Relaxed structures from a DFT study of Ga on Si's site next to a vacancy of Si in Si (Fd-3m)

They can include metastable forms and reference structures, such as a clean host or a free molecule. Learned potentials proposed many of the starting structures, and made any amorphous part.

A periodic cell (GaSi254, charge -1), relaxed in HSE06:
255
Lattice="-10.8781 10.8781 10.8781 10.8781 -10.8781 10.8781 10.8781 10.8781 -10.8781" pbc="T T T"
Si 9.53 9.519 -9.516
Si 10.896 8.169 -8.151
Si 8.172 10.873 -8.149
Si 9.543 6.815 -6.783
Si 14.955 6.797 -6.788
Si 6.829 9.514 -6.771
Si 5.452 5.455 -5.434
Si 10.892 5.451 -5.417
Si 8.21 8.168 -5.391
Si 5.444 10.87 -5.433
Si 4.084 4.096 -4.078
Si 9.523 4.079 -4.079
Si 14.96 4.092 -4.056
Si 6.815 6.808 -4.066
Si 4.081 9.516 -4.07
Si 6.804 12.233 -4.081
Si 12.259 6.808 -4.045
Si 9.596 9.514 -4.003
Si 10.881 2.719 -2.721
Si 2.718 5.448 -2.715
Si 8.18 5.449 -2.711
Si 13.613 5.462 -2.673
Si 5.447 8.162 -2.709
Si 2.715 10.868 -2.705
Si 8.17 10.878 -2.718
Si 5.441 13.597 -2.725
Si 2.721 16.303 -2.714
Si 11.007 8.179 -2.593
Si 17.696 4.037 -1.379
Si 6.807 4.078 -1.367
Si 12.245 4.072 -1.355
Si 4.079 6.804 -1.353
Si 6.811 9.521 -1.353
Si 4.079 12.239 -1.359
Si 1.36 14.951 -1.354
Si 9.554 6.805 -1.343
Si 1.347 9.515 -1.348
Si 5.437 0.004 -0.006
Si 2.717 2.723 -0.006
Si 8.162 2.718 -0.003
Si 13.599 2.701 -0.002
Si 19.051 2.698 -0.005
Si 5.442 5.436 -0.004
Si 10.902 5.435 0.01
Si 16.339 5.376 -0.023
Si 2.714 8.159 0.009
Si 8.178 8.161 0.006
Si 5.445 10.883 0.001
Si 2.717 13.593 0.006
Si 0.01 16.327 0.001
Si 4.078 -1.352 1.36
Si 12.235 1.344 1.357
Si 17.686 1.346 1.36
Si 1.355 1.368 1.36
Si 6.797 1.36 1.359
Si 4.077 4.079 1.359
Si 9.527 4.074 1.362
Si 14.956 4.055 1.361
Si 1.348 6.797 1.362
Si 6.806 6.796 1.354
Si 12.277 6.765 1.395
Si 4.078 9.526 1.36
Si 9.547 9.515 1.365
Si 1.348 12.238 1.362
Si 6.808 12.243 1.359
Si -1.355 14.975 1.358
Si 4.08 14.957 1.361
Si 1.371 17.684 1.361
Si 5.43 -2.719 2.725
Si 10.87 -2.717 2.722
Si 16.332 -2.713 2.732
Si 2.718 0.009 2.725
Si 8.144 -0.01 2.723
Si 13.594 -0.01 2.722
Si -0.013 2.73 2.721
Si 5.432 2.715 2.722
Si 10.862 2.689 2.721
Si 16.318 2.701 2.717
Si 2.713 5.436 2.721
Si 8.152 5.424 2.718
Si 10.878 8.115 2.722
Si -0.023 8.165 2.706
Si 5.443 8.16 2.709
Si 2.714 10.886 2.72
Si 8.175 10.878 2.711
Si -0.019 13.595 2.721
Si 5.444 13.602 2.722
Si -2.695 16.346 2.727
Si 2.718 16.315 2.725
Si 13.564 5.358 2.753
Si 14.922 6.768 4.036
Si 12.274 9.442 4.043
Si 9.511 -4.074 4.087
Si 14.961 -4.069 4.085
Si 1.373 -1.355 4.094
Si 6.786 -1.363 4.092
Si 12.228 -1.361 4.089
Si 9.503 1.344 4.085
Si 14.96 1.344 4.082
Si -1.348 1.354 4.093
Si 4.077 1.36 4.091
Si 12.213 4.02 4.104
Si 1.352 4.077 4.087
Si 6.792 4.073 4.079
Si 17.672 4.072 4.071
Si -1.395 6.808 4.058
Si 4.078 6.805 4.068
Si 9.51 6.776 4.078
Si 1.344 9.523 4.065
Si 6.808 9.518 4.067
Si -1.403 12.221 4.056
Si 4.079 12.246 4.083
Si -4.057 14.993 4.076
Si 1.352 14.955 4.086
Si -2.846 8.18 5.309
Si 10.882 -5.437 5.435
Si 13.595 -2.717 5.446
Si -2.719 2.719 5.435
Si 8.152 2.714 5.443
Si 5.438 5.449 5.43
Si 10.874 5.422 5.443
Si 16.306 5.437 5.412
Si -0.023 5.451 5.424
Si 13.595 8.115 5.439
Si 2.711 8.168 5.421
Si 8.166 8.158 5.43
Si -0.027 10.881 5.417
Si 5.443 10.873 5.426
Si -2.721 13.604 5.432
Si 5.443 -5.433 5.456
Si 2.732 -2.713 5.461
Si 8.15 -2.718 5.456
Si 0.021 0.003 5.466
Si 5.434 0.001 5.459
Si 10.861 -0.008 5.456
Si 2.717 2.717 5.458
Si 13.596 2.689 5.454
Si 2.718 13.607 5.451
Si -1.436 9.514 6.72
Si 6.789 -4.066 6.829
Si 12.229 -4.074 6.805
Si 4.085 -1.359 6.836
Si 9.489 -1.35 6.828
Si 1.383 1.342 6.842
Si 12.232 1.344 6.814
Si 6.794 1.369 6.812
Si -1.361 4.079 6.794
Si 4.081 4.096 6.794
Si 9.513 4.074 6.804
Si 14.954 4.075 6.788
Si -4.097 6.805 6.762
Si 1.344 6.815 6.774
Si 6.802 6.807 6.791
Si 12.239 6.776 6.807
Si 4.077 9.519 6.787
Si 9.543 9.521 6.774
Si -4.073 12.224 6.78
Si 1.346 12.232 6.787
Si 6.81 12.228 6.781
Si -2.729 5.449 8.136
Si 2.712 5.468 8.134
Si -5.446 8.161 8.139
Si -0.049 8.168 8.106
Si -2.721 10.878 8.147
Si 2.71 10.873 8.145
Si 8.175 10.873 8.142
Si -5.434 13.595 8.142
Si 5.444 13.576 8.144
Si 8.16 -5.446 8.157
Si 5.45 -2.696 8.215
Si 10.861 -2.718 8.167
Si 2.767 0.007 8.233
Si 8.113 -0.001 8.204
Si 0.007 2.726 8.159
Si 5.439 2.743 8.16
Si 10.874 2.714 8.164
Si 8.162 5.452 8.155
Si 5.439 8.164 8.151
Si 10.886 8.158 8.151
Si 12.231 -6.795 9.514
Si 9.489 -4.067 9.528
Si -1.341 1.346 9.512
Si 9.505 1.369 9.522
Si -4.073 4.078 9.509
Si 1.363 4.114 9.495
Si 6.805 4.101 9.512
Si -6.793 6.796 9.511
Si -1.373 6.807 9.501
Si 4.077 6.809 9.511
Si 9.526 6.807 9.515
Si -9.506 9.518 9.509
Si -4.087 9.52 9.506
Si 1.332 9.514 9.488
Si 6.809 9.518 9.507
Si -6.799 12.243 9.508
Si -1.359 12.233 9.513
Si 4.079 12.224 9.509
Si 4.111 -4.066 9.593
Si 6.697 -1.269 9.621
Si 4.15 1.373 9.558
Si 1.576 -1.386 9.735
Si 2.736 2.764 10.827
Si 10.861 -5.433 10.874
Si 8.102 -2.696 10.867
Si 0.032 -0.009 10.874
Si 10.858 0.001 10.883
Si -2.703 2.717 10.872
Si 8.158 2.745 10.877
Si -5.436 5.436 10.875
Si -0.005 5.455 10.864
Si 5.44 5.453 10.876
Si -8.148 8.161 10.874
Si -2.73 8.162 10.87
Si 2.707 8.165 10.863
Si 8.166 8.164 10.877
Si -10.866 10.873 10.874
Si -0.006 10.87 10.873
Si 5.444 10.871 10.872
Si 5.237 -0.052 11.086
Si 3.042 -2.742 11.259
Si 1.357 1.42 12.15
Si 9.494 -6.785 12.235
Si 6.721 -4.064 12.204
Si 9.481 -1.359 12.232
Si 6.762 1.376 12.168
Si -1.361 4.095 12.233
Si 4.081 4.094 12.236
Si -4.087 6.804 12.237
Si 1.354 6.809 12.234
Si 6.806 6.809 12.24
Si -1.37 9.516 12.236
Si 4.08 9.515 12.236
Si 5.056 -2.737 13.271
Si 8.11 -5.414 13.581
Si 8.085 0.008 13.551
Ga 2.693 0.125 13.626
Si 0.016 2.735 13.576
Si 5.49 2.764 13.581
Si -2.724 5.448 13.598
Si 2.725 5.455 13.592
Si 6.582 -1.384 14.74
Si -1.331 1.358 14.938
Si 1.368 4.09 14.948
Si 4.168 1.421 14.96
Si -4.075 4.084 14.964
Si 0.044 -0.018 16.272
Si 5.443 -0.008 16.285
Si -2.702 2.713 16.304
Si 2.741 2.735 16.301
Si 4.073 -1.363 17.648
Si 1.379 1.358 17.648
Si -1.354 4.078 17.671
Si 2.727 -0.001 19.02
Si 0.012 2.713 19.019
Si -1.342 1.35 20.385

A periodic cell (GaSi254, charge -1, net moment 2 μB), relaxed in HSE06:
255
Lattice="-10.8781 10.8781 10.8781 10.8781 -10.8781 10.8781 10.8781 10.8781 -10.8781" pbc="T T T"
Si 10.885 8.162 -8.159
Si 8.159 10.878 -8.16
Si 9.53 6.804 -6.797
Si 6.801 9.516 -6.799
Si 10.886 5.441 -5.434
Si 8.165 8.159 -5.437
Si 9.524 4.079 -4.078
Si 14.957 4.093 -4.064
Si 6.803 6.797 -4.079
Si 12.244 6.8 -4.071
Si 4.079 9.515 -4.081
Si 9.527 9.516 -4.074
Si 6.792 12.238 -4.09
Si 10.885 2.723 -2.716
Si 16.322 2.724 -2.719
Si 8.165 5.44 -2.717
Si 13.608 5.466 -2.691
Si 5.44 8.157 -2.72
Si 10.897 8.164 -2.706
Si 2.718 10.875 -2.72
Si 8.149 10.877 -2.734
Si 5.438 13.598 -2.725
Si 2.719 16.301 -2.709
Si 9.53 1.36 -1.353
Si 14.96 1.362 -1.361
Si 6.803 4.078 -1.36
Si 12.244 4.086 -1.357
Si 4.079 6.794 -1.363
Si 9.529 6.799 -1.358
Si 6.801 9.516 -1.361
Si 4.08 12.236 -1.362
Si 9.504 12.234 -1.38
Si 1.359 14.945 -1.353
Si 10.885 -0.002 0.005
Si 2.718 2.718 -0.003
Si 8.165 2.72 0.002
Si 13.603 2.724 0.002
Si 5.441 5.437 -0.001
Si 10.897 5.452 0.006
Si 2.719 8.155 -0.002
Si 8.165 8.158 0.001
Si 5.441 10.876 -0.001
Si 10.863 10.873 -0.037
Si 2.72 13.59 0.005
Si -0.002 16.31 0.002
Si 12.272 6.83 1.345
Si 4.08 -1.361 1.359
Si 14.958 -1.362 1.36
Si 1.356 1.363 1.359
Si 6.801 1.358 1.359
Si 12.243 1.361 1.361
Si 17.678 1.362 1.357
Si 4.079 4.077 1.358
Si 9.527 4.084 1.359
Si 14.958 4.09 1.36
Si 1.357 6.796 1.357
Si 6.801 6.796 1.359
Si 4.08 9.517 1.36
Si 9.529 9.516 1.358
Si 1.357 12.232 1.361
Si 6.802 12.236 1.359
Si 4.081 14.955 1.36
Si 1.36 17.673 1.359
Si -1.358 20.396 1.358
Si 2.718 0 2.719
Si 8.159 -0.003 2.721
Si 13.596 -0.002 2.721
Si -0.008 2.727 2.716
Si 5.434 2.711 2.719
Si 10.88 2.72 2.721
Si 16.316 2.724 2.715
Si 2.718 5.437 2.718
Si 8.149 5.423 2.72
Si 13.598 5.452 2.72
Si 10.863 8.12 2.715
Si -0.005 8.159 2.715
Si 5.441 8.156 2.719
Si 2.721 10.879 2.721
Si 8.165 10.872 2.715
Si -0.001 13.594 2.721
Si 5.443 13.596 2.721
Si -2.704 16.326 2.72
Si 2.722 16.315 2.721
Si 4.082 -4.082 4.083
Si 1.364 -1.36 4.082
Si 6.8 -1.364 4.083
Si 12.234 -1.362 4.084
Si -1.359 1.36 4.079
Si 4.078 1.354 4.082
Si 9.519 1.358 4.081
Si 14.956 1.361 4.075
Si 1.359 4.077 4.079
Si 6.792 4.067 4.081
Si 12.242 4.083 4.076
Si -1.368 6.8 4.074
Si 4.08 6.795 4.079
Si 9.504 6.778 4.077
Si 12.244 9.424 4.074
Si 1.358 9.518 4.075
Si 6.802 9.517 4.079
Si -1.364 12.233 4.076
Si 4.081 12.241 4.084
Si -4.059 14.97 4.077
Si 1.361 14.956 4.081
Si 5.444 -5.44 5.445
Si 2.725 -2.719 5.445
Si 8.158 -2.726 5.445
Si 13.597 -2.724 5.439
Si 0.002 0 5.44
Si 5.438 -0.006 5.445
Si 10.87 -0.005 5.448
Si 16.313 -0.002 5.432
Si -2.723 2.723 5.432
Si 2.718 2.716 5.441
Si 8.155 2.711 5.444
Si 13.596 2.72 5.437
Si -0.004 5.441 5.432
Si 5.438 5.432 5.441
Si 10.877 5.432 5.441
Si -2.733 8.163 5.421
Si 2.72 8.162 5.433
Si 8.16 8.152 5.438
Si -0.001 10.878 5.437
Si 5.443 10.878 5.439
Si -2.713 13.598 5.441
Si 2.723 13.605 5.448
Si -5.433 16.315 5.438
Si 13.602 8.12 5.455
Si -5.401 10.873 5.455
Si 6.793 -4.075 6.812
Si 12.235 -4.087 6.796
Si 4.079 -1.361 6.811
Si 9.503 -1.36 6.814
Si 1.364 1.355 6.804
Si 6.796 1.353 6.807
Si 12.237 1.358 6.799
Si -1.361 4.079 6.794
Si 4.081 4.07 6.805
Si 9.517 4.073 6.8
Si 14.959 4.084 6.791
Si -4.081 6.799 6.788
Si 1.359 6.804 6.788
Si 6.799 6.794 6.799
Si 12.241 6.777 6.813
Si -1.365 9.516 6.791
Si 4.081 9.518 6.797
Si 9.528 9.515 6.79
Si -4.059 12.234 6.813
Si 1.361 12.238 6.799
Si 6.805 12.239 6.796
Si 2.719 5.448 8.144
Si 8.16 -5.441 8.158
Si 13.6 -5.446 8.153
Si 5.435 -2.716 8.182
Si 10.872 -2.726 8.159
Si 2.72 -0.001 8.173
Si 8.13 -0.011 8.187
Si -0.001 2.72 8.153
Si 5.433 2.7 8.173
Si 10.874 2.711 8.162
Si -2.722 5.44 8.152
Si 8.156 5.431 8.161
Si -5.439 8.158 8.153
Si -0.002 8.159 8.153
Si 5.44 8.156 8.158
Si 10.88 8.152 8.158
Si -8.154 10.872 8.153
Si -2.704 10.877 8.169
Si 2.722 10.878 8.158
Si 8.165 10.875 8.153
Si -5.433 13.595 8.158
Si 6.793 -6.787 9.524
Si 12.235 -6.803 9.512
Si 9.506 -4.075 9.525
Si 12.235 -1.364 9.517
Si 9.511 1.353 9.521
Si -4.079 4.078 9.515
Si 1.363 4.092 9.499
Si 6.797 4.067 9.52
Si -6.798 6.796 9.516
Si -1.36 6.797 9.515
Si 4.081 6.795 9.517
Si 9.518 6.794 9.518
Si -4.078 9.516 9.516
Si 1.361 9.516 9.516
Si 6.802 9.517 9.515
Si -6.798 12.236 9.515
Si 4.058 -4.025 9.575
Si 1.393 -1.376 9.55
Si 6.743 -1.34 9.575
Si 4.095 1.325 9.55
Si 2.724 2.734 10.841
Si 8.158 -8.154 10.873
Si 5.435 -5.417 10.883
Si 10.872 -5.44 10.873
Si 8.135 -2.716 10.883
Si 10.873 -0.006 10.88
Si -2.718 2.717 10.873
Si 8.145 2.7 10.885
Si -5.438 5.437 10.877
Si 0.001 5.437 10.873
Si 5.439 5.432 10.879
Si -8.158 8.156 10.876
Si -2.719 8.157 10.877
Si 2.72 8.155 10.877
Si 8.159 8.156 10.878
Si -5.438 10.876 10.876
Si 5.441 10.877 10.876
Si 2.807 -2.602 10.997
Si 5.32 -0.088 10.997
Si 1.366 1.353 12.145
Si 9.503 -6.785 12.239
Si 9.506 -1.361 12.238
Si 6.767 1.325 12.223
Si -1.351 4.069 12.236
Si 4.081 4.067 12.236
Si 9.513 4.07 12.237
Si -4.076 6.794 12.238
Si 1.361 6.794 12.238
Si 6.8 6.795 12.237
Si -1.358 9.516 12.239
Si 6.743 -4.025 12.26
Si 5.321 -2.602 13.511
Si 8.13 -5.412 13.588
Ga 2.695 0.023 13.622
Si 8.144 -0.001 13.598
Si 0.027 2.692 13.57
Si 5.477 2.734 13.594
Si -2.713 5.432 13.596
Si 2.724 5.432 13.593
Si -5.437 8.155 13.598
Si 0 8.154 13.599
Si 5.441 8.155 13.597
Si 4.095 -4.049 14.924
Si 6.767 -1.376 14.924
Si -1.338 1.346 14.945
Si 1.373 4.056 14.945
Si 6.796 -6.792 14.952
Si 4.172 1.353 14.952
Si -4.073 4.075 14.96
Si -1.357 6.791 14.961
Si 4.08 6.794 14.957
Si 5.433 -5.427 16.299
Si 0.027 -0.029 16.291
Si -2.704 2.709 16.308
Si 2.747 2.692 16.291
Si 0.01 5.422 16.308
Si 4.081 -1.363 17.666
Si 1.373 1.346 17.655
Si -1.356 4.075 17.674
Si 4.082 4.069 17.668
Si 0.01 2.709 19.021
Si 1.361 -1.362 20.393
Si -1.357 1.361 20.391
Si 0 0 21.753

A periodic cell (GaSi254, charge +1), relaxed in DD-r2SCAN (8.5% exact exchange):
255
Lattice="-10.8755 10.8755 10.8755 10.8755 -10.8755 10.8755 10.8755 10.8755 -10.8755" pbc="T T T"
Si 8.153 10.874 -8.155
Si 9.488 12.255 -6.791
Ga 12.114 9.395 -6.676
Si 5.442 5.442 -5.439
Si 10.882 5.447 -5.445
Si 8.166 8.164 -5.445
Si 5.437 10.877 -5.436
Si 4.081 4.081 -4.082
Si 9.521 4.086 -4.084
Si 14.957 4.076 -4.076
Si 6.804 6.803 -4.084
Si 12.246 6.802 -4.083
Si 4.079 9.516 -4.078
Si 9.521 9.528 -4.083
Si 6.794 12.239 -4.076
Si 4.078 14.965 -4.069
Si 5.445 2.726 -2.726
Si 10.877 2.723 -2.723
Si 16.317 2.716 -2.714
Si 2.726 5.429 -2.71
Si 8.162 5.443 -2.724
Si 13.598 5.436 -2.717
Si 5.442 8.159 -2.723
Si 10.882 8.164 -2.728
Si 2.719 10.875 -2.719
Si 8.154 10.88 -2.717
Si 5.434 13.599 -2.715
Si 2.711 16.327 -2.705
Si 9.52 1.362 -1.362
Si 14.953 1.359 -1.359
Si 6.802 4.084 -1.365
Si 12.235 4.078 -1.359
Si 4.081 6.801 -1.362
Si 9.521 6.803 -1.367
Si 1.36 9.517 -1.36
Si 6.796 9.517 -1.359
Si 4.077 12.235 -1.359
Si 1.357 4.067 -1.347
Si 0.031 -0.027 0.033
Si 5.419 0.024 0.019
Si 10.877 0.002 -0.001
Si 2.742 2.7 0.019
Si 8.164 2.726 -0.007
Si 13.595 2.719 0
Si 0.008 5.434 0.007
Si 5.445 5.445 -0.007
Si 10.877 5.442 -0.004
Si 2.72 8.159 -0.001
Si 8.16 8.159 -0.004
Si 5.437 10.876 0
Si 2.717 13.593 -0.001
Si 5.429 16.32 0.009
Si 1.353 17.645 1.34
Si 9.521 -1.357 1.361
Si 4.055 -1.309 1.384
Si 1.41 1.336 1.385
Si 6.812 1.365 1.354
Si 12.236 1.359 1.361
Si 17.67 1.356 1.363
Si -1.337 4.059 1.356
Si 4.083 4.093 1.354
Si 9.52 4.081 1.357
Si 14.953 4.078 1.36
Si 1.361 6.802 1.361
Si 6.799 6.801 1.357
Si 12.235 6.797 1.359
Si -1.356 9.518 1.363
Si 4.077 9.518 1.361
Si 9.515 9.516 1.359
Si 1.356 12.236 1.357
Si 6.796 12.235 1.36
Si 4.075 14.951 1.363
Si -0.022 19.011 2.638
Si 5.406 -2.688 2.746
Si 10.877 -2.717 2.722
Si 8.16 0.001 2.718
Si 13.595 -0.002 2.721
Si 0.03 2.687 2.746
Si 5.418 2.7 2.695
Si 10.877 2.72 2.717
Si 16.311 2.721 2.72
Si -2.706 5.425 2.726
Si 2.719 5.442 2.718
Si 8.147 5.429 2.712
Si 13.594 5.438 2.718
Si 0.001 8.159 2.722
Si 5.438 8.159 2.717
Si 10.87 8.152 2.716
Si -2.719 10.877 2.719
Si 2.716 10.877 2.721
Si 8.157 10.875 2.718
Si -0.002 13.594 2.717
Si 5.439 13.593 2.72
Si 2.717 16.31 2.721
Si 4.051 1.333 4.024
Si 9.519 -4.079 4.08
Si 14.954 -4.079 4.078
Si 6.809 -1.362 4.081
Si 12.237 -1.363 4.082
Si 17.67 -1.36 4.079
Si 9.52 1.358 4.076
Si 14.954 1.362 4.082
Si 1.357 4.091 4.081
Si 6.785 4.066 4.08
Si 12.236 4.079 4.078
Si -1.36 6.8 4.08
Si 4.076 6.802 4.076
Si 9.509 6.79 4.078
Si -4.078 9.517 4.077
Si 1.355 9.519 4.082
Si 6.797 9.517 4.078
Si 12.231 9.513 4.076
Si -1.36 12.236 4.078
Si 4.081 12.236 4.082
Si -4.079 14.953 4.078
Si 1.359 14.952 4.079
Si 4.098 17.645 4.085
Si -1.355 17.678 4.067
Si 10.878 -5.441 5.441
Si 8.162 -2.725 5.444
Si 13.597 -2.724 5.443
Si 5.404 -0.026 5.406
Si 10.877 -0.003 5.437
Si -2.738 2.74 5.442
Si 2.692 2.686 5.406
Si 8.152 2.712 5.429
Si 13.593 2.725 5.443
Si -0.007 5.444 5.444
Si 5.43 5.434 5.429
Si 10.872 5.435 5.435
Si -2.723 8.16 5.441
Si 2.715 8.159 5.437
Si 8.153 8.154 5.435
Si -5.437 10.878 5.436
Si -0.006 10.879 5.443
Si 5.444 10.875 5.443
Si -2.715 13.599 5.436
Si 2.72 13.594 5.439
Si 2.799 -2.74 5.459
Si -0.022 0.081 5.46
Si 9.52 -6.8 6.801
Si 6.802 -4.083 6.802
Si 12.235 -4.085 6.804
Si 4.098 -1.366 6.825
Si 9.519 -1.361 6.798
Si 1.353 1.38 6.825
Si 6.777 1.363 6.774
Si 12.236 1.356 6.793
Si -1.365 4.084 6.802
Si 4.081 4.058 6.774
Si 9.512 4.075 6.793
Si -4.082 6.802 6.801
Si 1.357 6.8 6.798
Si 6.794 6.794 6.793
Si 12.233 6.797 6.795
Si -1.367 9.517 6.804
Si 4.074 9.518 6.793
Si 9.515 9.514 6.795
Si -4.076 12.238 6.793
Si 1.359 12.236 6.798
Si 6.808 12.235 6.807
Si 8.143 -0.007 8.143
Si 5.429 2.71 8.15
Si 10.872 2.71 8.146
Si 2.711 5.424 8.143
Si 8.151 5.432 8.15
Si 5.429 8.153 8.146
Si 8.163 -5.443 8.162
Si 5.458 -2.723 8.176
Si 10.878 -2.721 8.16
Si 2.717 -0.002 8.16
Si -0.004 2.74 8.176
Si -2.725 5.445 8.162
Si -5.445 8.165 8.161
Si -0.003 8.16 8.16
Si 10.869 8.15 8.151
Si -2.728 10.883 8.166
Si 2.718 10.877 8.156
Si 8.17 10.868 8.17
Si 9.538 -9.513 9.536
Si 6.802 -6.801 9.52
Si 4.082 -4.081 9.519
Si 9.52 -4.082 9.519
Si 1.359 -1.359 9.518
Si 6.808 -1.362 9.528
Si -1.362 1.363 9.519
Si 4.075 1.356 9.519
Si 9.506 1.36 9.505
Si -4.082 4.084 9.52
Si 1.357 4.089 9.528
Si 6.793 4.075 9.51
Si 12.232 4.067 9.505
Si -6.794 6.82 9.536
Si -1.363 6.802 9.519
Si 4.078 6.788 9.505
Si 9.511 6.793 9.511
Si -4.091 9.514 9.528
Si 1.36 9.517 9.516
Si 6.785 9.514 9.505
Si 12.232 9.514 9.504
Si -6.792 12.241 9.502
Si 8.163 -8.165 10.884
Si 5.442 -5.442 10.879
Si 2.72 -2.72 10.876
Si 8.167 -2.722 10.884
Si -0.002 0.002 10.876
Si 5.439 -0.001 10.878
Si 10.87 -0.001 10.869
Si -2.724 2.724 10.879
Si 2.717 2.72 10.878
Si 8.152 2.716 10.871
Si -0.004 5.449 10.884
Si 5.434 5.434 10.871
Si 10.871 5.419 10.855
Si -8.184 8.188 10.908
Si -2.723 8.165 10.883
Si 2.718 8.151 10.869
Si 8.137 8.153 10.855
Si 5.435 10.874 10.874
Si 6.808 -4.088 12.235
Si 4.081 -1.363 12.234
Si 1.356 1.362 12.234
Si 6.796 1.359 12.235
Si -1.369 4.09 12.235
Si 4.077 4.078 12.235
Si 9.513 4.076 12.231
Si -4.098 6.82 12.232
Si 1.361 6.801 12.239
Si 6.794 6.795 12.231
Si 4.078 9.513 12.232
Si 9.488 9.51 12.215
Si 5.443 -2.724 13.595
Si 2.716 -0.002 13.594
Si -0.006 2.725 13.595
Si 5.437 2.719 13.594
Si 2.719 5.438 13.595
Si 8.154 5.436 13.591
Si -2.733 5.452 13.602
Si 5.437 8.156 13.593
Si 6.785 -6.786 14.956
Si 4.074 -4.074 14.952
Si -1.356 1.356 14.952
Si 4.077 1.359 14.952
Si -4.068 4.066 14.956
Si 1.36 4.079 14.953
Si 5.429 -5.427 16.317
Si 2.715 -2.717 16.311
Si 0.001 -0.003 16.311
Si -2.708 2.71 16.317
Si 2.72 2.72 16.311
Si -5.418 5.419 16.318
Si 4.076 -1.357 17.668
Si 1.361 1.358 17.668
Si 2.719 0.001 19.028
Si 0.008 2.712 19.037
